r²SCAN+rVV10 run on ordered PtSe1.75Te0.25 (Cm), (001) plane strained biaxially by -2.4% finished: density of states within about 0.4 eV of the Fermi level = 0.262 states/eV per atom
GGA-PBEsol run on ordered ZnGa0.25Al1.75 (R3m) finished: density of states within about 0.4 eV of the Fermi level = 0.293 states/eV per atom
optB86b-vdW run on PtFe (R-3m) (remark: not the ground state) finished: density of states within about 0.4 eV of the Fermi level = 1.247 states/eV per atom, largest spin moment on one atom = 2.451 μB [measured: PtFe (chemically ordered): ordered moment 2.8 μB (for Fe, neutron diffraction)]
GGA-PBE run on Sb (P4/mmm) (remark: doubtful) finished: density of states within about 0.4 eV of the Fermi level = 0.586 states/eV per atom, energy relative to the Pm-3m structure = -5.94 meV/atom
PW91 run on WMo2ReS8 (P-6m2) finished: density of states within about 0.4 eV of the Fermi level = 0.252 states/eV per atom
revPBE run on TaGeC2 (P3m1), P3m1 atomic arrangement with 38% mixed pairs finished: density of states within about 0.4 eV of the Fermi level = 0.281 states/eV per atom
LDA run on Zr3W3Al2C4 (P-3m1) finished: density of states within about 0.4 eV of the Fermi level = 0.390 states/eV per atom
revTPSS run on Pd5In3 (Pbam) finished: density of states within about 0.4 eV of the Fermi level = 0.344 states/eV per atom
WC run on Co2Al13Cd (Amm2), under biaxial strain of +1% in the (001) plane, other dimensions fixed finished: density of states within about 0.4 eV of the Fermi level = 0.451 states/eV per atom
GGA-PBEsol run on C14 ScFe2 (P63/mmc), spins ferromagnetic finished: density of states within about 0.4 eV of the Fermi level = 0.950 states/eV per atom, spin polarisation near the Fermi level = 2.74 %, largest spin moment on one atom = 1.482 μB
LDA run on Ta5N6 (P6_3/mcm) (remark: doubtful) finished: density of states within about 0.4 eV of the Fermi level = 0.268 states/eV per atom
GGA-PBE run on TiTa2Co9 (P4/mmm), at 10 gigapascals finished: density of states within about 0.4 eV of the Fermi level = 1.021 states/eV per atom
vdW-DF-C09 run on HgCo5O6 (P3m1), at 8 gigapascals finished: density of states within about 0.4 eV of the Fermi level = 1.075 states/eV per atom, spin polarisation near the Fermi level = -23.98 %, largest spin moment on one atom = 2.091 μB
GGA-PBE run on CdCuCo4O8 (F-43m) (remark: doubtful) finished: density of states within about 0.4 eV of the Fermi level = 0.417 states/eV per atom, spin polarisation near the Fermi level = -34.45 %
GFN1-xTB (tight binding) run on TaMo3S8 (Imm2), (010) plane strained biaxially by +3% (remark: doubtful: it relaxed to a cell whose proportions differ from the given one's by over 8%) finished: density of states within about 0.4 eV of the Fermi level = 0.370 states/eV per atom, energy relative to the unstrained cell = 18.34 meV/atom, mean in-plane stress, positive in tension = 5.159 GPa
revTPSS run on Mo3ReS7Te (Cm) finished: density of states within about 0.4 eV of the Fermi level = 0.228 states/eV per atom
GGA-PBEsol run on TiHf2VO8 (P2) (remark: doubtful: the average over energy may be far from the value at the Fermi level itself, and can even change the other way) finished: density of states within about 0.4 eV of the Fermi level = 0.276 states/eV per atom, spin polarisation near the Fermi level = 97.19 %
LDA run on SnPt2MoS8 (Cm) (remark: doubtful: the average over energy may be far from the value at the Fermi level itself, and can even change the other way) finished: density of states within about 0.4 eV of the Fermi level = 0.324 states/eV per atom
optB86b-vdW run on VPt3Se8 (P-3m1) finished: density of states within about 0.4 eV of the Fermi level = 0.388 states/eV per atom, spin polarisation near the Fermi level = 41.44 %, largest spin moment on one atom = 1.609 μB
r²SCAN+rVV10 run on ordered Ta1.6Nb0.4B (C2/m), in the Ta8Nb2C5 lattice finished: density of states within about 0.4 eV of the Fermi level = 0.535 states/eV per atom
GGA-PBEsol run on SnSi2C3 (Cm) finished: density of states within about 0.4 eV of the Fermi level = 0.239 states/eV per atom
r²SCAN run on Sn (Pm-3m) finished: density of states within about 0.4 eV of the Fermi level = 0.534 states/eV per atom, highest zone-centre vibration of the computed cell = 112.2 cm⁻¹
rev-vdW-DF2 run on TaNb2ReS8 (P2/m) finished: density of states within about 0.4 eV of the Fermi level = 0.475 states/eV per atom
GGA-PBEsol run on IrIn6Si2O8 (Fm-3m), (001) plane strained biaxially by -3.6% (remark: doubtful) finished: density of states within about 0.4 eV of the Fermi level = 0.139 states/eV per atom
GGA-PBEsol run on MgCo6Ge6 (P6/mmm), (0001) plane strained biaxially by +3% finished: density of states within about 0.4 eV of the Fermi level = 0.576 states/eV per atom, mean in-plane stress, positive in tension = 9.565 GPa
PW91 run on Fe3CoPt3Ni5 (Pmm2), +3% biaxial strain in the (001) plane, other dimensions held finished: density of states within about 0.4 eV of the Fermi level = 0.882 states/eV per atom, spin polarisation near the Fermi level = -54.27 %, largest spin moment on one atom = 3.046 μB
GGA-PBEsol run on Ba3FeN3 (P6_3/m), (0001) plane strained biaxially by -3% finished: density of states within about 0.4 eV of the Fermi level = 0.341 states/eV per atom, largest spin moment on one atom = 1.423 μB, energy relative to the unstrained cell = 12.29 meV/atom, mean in-plane stress, positive in tension = -3.380 GPa
WC run on Ta4Nb2C3N3 (P-62m) finished: density of states within about 0.4 eV of the Fermi level = 0.489 states/eV per atom
GGA-PBEsol run on CoNi3Si8 (Pmmm), +0.75% biaxial strain in the (001) plane finished: density of states within about 0.4 eV of the Fermi level = 0.204 states/eV per atom, energy relative to the unstrained cell = 1.443 meV/atom, mean in-plane stress, positive in tension = 2.453 GPa
GGA-PBEsol run on WPtSi (Pnma), on the lattice of TiPtSi finished: density of states within about 0.4 eV of the Fermi level = 0.580 states/eV per atom
GGA-PBE run on LiFe6Ge3Si (R3m) finished: density of states within about 0.4 eV of the Fermi level = 0.751 states/eV per atom, spin polarisation near the Fermi level = -47.49 %, largest spin moment on one atom = 1.685 μB
r²SCAN run on TiCo6Pb3Si3 (P3m1) finished: density of states within about 0.4 eV of the Fermi level = 0.803 states/eV per atom